{"formula": "Si(111), with one H on each top Si atom", "case": "etch step (*Si)SiF3 + HF(g) → *SiH + SiF4(g) (HF breaking the last Si-Si back bond; once the site has reacted with 2 HF), 1.15 nm² cell", "xc": "transition-state theory on HSE06-D3(BJ)//r2SCAN+rVV10", "remark": "r2SCAN+rVV10 missed its lab check on barriers", "log10(rate/s⁻¹) per free site, from the gas at 1 Torr and 25 °C": -22.2, "log10(rate/s⁻¹) per free site, from the gas at 1 Torr and 250 °C": -11.6, "log10(rate/s⁻¹) per free site, from the gas at 1 Torr and 600 °C": -5.8, "log10(k/s⁻¹) from the adsorbed state at 25 °C": -16.0, "log10(k/s⁻¹) from the adsorbed state at 250 °C": -4.3}
{"formula": "Ge(100)-(2×1), with one H on each dimer atom", "case": "etch step (*Ge)2(*GeH)GeH + MeOH(g) → (*Ge)2(*GeH)Ge(OCH3) + H2(g) (MeOH replacing H), 1.28 nm² cell", "xc": "transition-state theory on HSE06-D3(BJ)//r2SCAN+rVV10 with a ωB97M-V cluster correction", "remark": "r2SCAN+rVV10 missed its lab check on barriers", "log10(r/s⁻¹) for barrier crossing per vacant site from the gas at 1 Torr and 25 °C": -23.9, "log10(r/s⁻¹) for barrier crossing per vacant site from the gas at 1 Torr and 250 °C": -12.8, "log10(r/s⁻¹) for barrier crossing per vacant site from the gas at 1 Torr and 600 °C": -6.7, "log10(k/s⁻¹) for barrier crossing from the adsorbed state at 25 °C": -18.6, "log10(k/s⁻¹) for barrier crossing from the adsorbed state at 250 °C": -5.8, "log10(k/s⁻¹) for barrier crossing from the adsorbed state at 600 °C": 1.0}
{"formula": "Al (111) surface, no adsorbates", "case": "etch step HCl(g) → Cl (on 1 Al) + H (on 3 Al) (HCl breaking its H-Cl bond), 1.10 nm² surface cell", "xc": "transition-state theory on rev-vdW-DF2//r2SCAN+rVV10", "remark": "not checked against measurements", "log10(rate/s⁻¹) per free site, from the gas at 1 Torr and 25 °C": 4.4, "log10(rate/s⁻¹) per free site, from the gas at 1 Torr and 250 °C": 4.1, "log10(rate/s⁻¹) per free site, from the gas at 1 Torr and 600 °C": 4.1, "log10(k/s⁻¹) from the adsorbed state at 25 °C": 10.1, "log10(k/s⁻¹) from the adsorbed state at 250 °C": 10.8}
{"formula": "SiO₂(101) surface in the α-cristobalite phase with a silanol number of 4.9 OH/nm² (single silanols)", "case": "etch step (*O)3SiH + H2O(g) → (*O)3Si(OH) + H2(g) (H2O replacing H), 1.63 nm² surface cell", "xc": "transition-state theory on HSE06-D3(BJ)//r2SCAN+rVV10 with a CCSD(T) cluster correction", "remark": "r2SCAN+rVV10 missed its lab check on barriers", "log10(r/s⁻¹) for barrier crossing per vacant site from the gas at 1 Torr and 250 °C": -11.6, "log10(r/s⁻¹) for barrier crossing per vacant site from the gas at 1 Torr and 600 °C": -6.2, "log10(k/s⁻¹) for barrier crossing from the adsorbed state at 25 °C": -21.9, "log10(k/s⁻¹) for barrier crossing from the adsorbed state at 250 °C": -7.2, "log10(k/s⁻¹) for barrier crossing from the adsorbed state at 600 °C": 0.6}
{"formula": "clean, 2×1-reconstructed three-layer Ge film on Si(001)", "case": "reaction Si2H6(g) → Si2H5* + H* (dissociative adsorption) at the two atoms of one dimer (bare Ge and bare Ge), 2.36 nm² surface cell", "xc": "transition-state theory on r2SCAN+rVV10", "remark": "this method missed its lab check on barriers", "log10(rate/s⁻¹) per free site from the gas at 1 Torr, 400 °C": 1.4, "log10(rate/s⁻¹) per free site from the gas at 1 Torr, 600 °C": 1.5, "log10(rate/s⁻¹) per free site from the gas at 1 Torr, 800 °C": 1.6, "log10(rate/s⁻¹) per free site from the gas at 1 Torr, 1000 °C": 1.7, "log10(k/s⁻¹) from the adsorbed state at 400 °C": 8.2, "log10(k/s⁻¹) from the adsorbed state at 600 °C": 9.0}
{"formula": "otherwise hydrogen-terminated silicon (001)-(2×1) with one arsenic atom just below the adsorption site", "case": "reaction Si2H6(g) → SiH3* + SiH3* (dissociative adsorption) at the two atoms of one dimer (bare Si and bare Si), 2.36 nm² surface cell", "xc": "transition-state theory on RPBE//r2SCAN+rVV10", "remark": "r2SCAN+rVV10 missed its lab check on barriers; a lower path may exist", "log10(rate/s⁻¹) per free site from the gas at 1 Torr, 400 °C": -8.0, "log10(rate/s⁻¹) per free site from the gas at 1 Torr, 600 °C": -5.5, "log10(rate/s⁻¹) per free site from the gas at 1 Torr, 800 °C": -3.9, "log10(rate/s⁻¹) per free site from the gas at 1 Torr, 1000 °C": -2.8}
{"formula": "otherwise H-covered diamond(001)-2×1", "case": "reaction C2H4(g) → C2H4* (addition to dangling bonds; one C atom bonds to the bare site) at a bare C atom, H on an adjacent C, 1.01 nm² surface cell", "xc": "transition-state theory on HSE06-D3(BJ)//r2SCAN+rVV10", "remark": "r2SCAN+rVV10 missed its lab check on barriers", "log10(rate/s⁻¹) per free site from the gas at 1 Torr, 700 °C": 2.3, "log10(rate/s⁻¹) per free site from the gas at 1 Torr, 900 °C": 2.4, "log10(rate/s⁻¹) per free site from the gas at 1 Torr, 1100 °C": 2.5}